OFR2 gives Ta₂MoPd (Fm3̄m, cubic) (on the lattice of Hf2MoPd) an electronic density of states near the Fermi level (within about 0.2 eV) of 1.081 states/eV per atom and a ⟨vF⟩ of 3.339 10⁵ m/s.

DFT (r2SCAN) predicts that Ca₃Hg₂Ga (P4/mmm, tetragonal) has an electronic density of states near the Fermi level (within about 0.2 eV) of 0.451 states/eV per atom.

mBEEF predicts that NiAs-type vanadium monosulfide has an electronic density of states near the Fermi level (within about 0.2 eV) of 0.755 states/eV per atom and a ⟨vF⟩ of 3.589 10⁵ m/s.

BEEF-vdW gives Hf₂Ge (I4/mcm, tetragonal) an electronic density of states near the Fermi level (within about 0.2 eV) of 0.415 states/eV per atom.